formula, space group, case, theory, remark, vertical emission energy if radiative (electron capture at charge +4) [eV], vertical photoionization energy (electron release from charge +3) [eV]
HfO4Zr, "Pc, monoclinic", "carbon at the oxygen position (CO), on the O site with 2 Hf + 2 Zr neighbours at a mean 2.19 Å, net spin 0 μB at charge +4 and 1 μB at charge +3, in a metastable form at charge +4", DD-r2SCAN, it has rearranged away from the named sites; such values missed their lab check, 2.04, 5.09